Simulation summary

[PBEsol on HSE06 geometries] monoclinic zirconium oxide, Ti_Zr-Mg_Zr associate, charge -1, spin 1/2, about C1 symmetry, nucleus: Zr with 7 O at 2.06 to 2.26 Å, 2.26 Å from the atom with the most spin (remark: this charge is never the stable one; the isotropic part is numerically unsure by about 3 MHz; the isotropic part lacks core polarization): a_iso(⁹¹Zr) = 8.91 MHz